DFT results

Ba3Nb6Si4O26 (P31m, No. 157) by DFT (r2SCAN) -> formation enthalpy -3.11 eV per atom
AgBe2InTe4 (silver beryllium indium telluride) (I-42m, No. 121) by HSE06+D3 -> formation enthalpy -0.32 eV per atom
Zr2TiSi (zirconium titanium silicide) (P42/n, No. 86) by DFT (r2SCAN) -> formation enthalpy -0.51 eV per atom
Ti2VCN2 (I4/mmm) by DFT (r2SCAN) -> formation enthalpy -1.47 eV per atom